DFT results

formula, case, functional, remark, P–O distance (attacked atom to leaving atom) [Å], r(P_attacked–F_molecule) [Å], separation of the migrating hydrogen from the molecule-derived fluorine [Å], O···H distance (leaving atom to transferred atom) [Å]
glassy phosphosilicate network of composition Si32P4O74 with 0.125 P atoms per Si, "reaction P-O + HF → P-F + H-O of one molecule with one P-O bond, single site picked for low TS energy, d(P–O) = 1.58 Å, attacked P coordination 4 O, leaving O coordination 2 P, ∠P–O–P = 132°, results for the product", r²SCAN+rVV10, the glass is a bond-switching model, 3.54, 1.55, 3.94, 1.01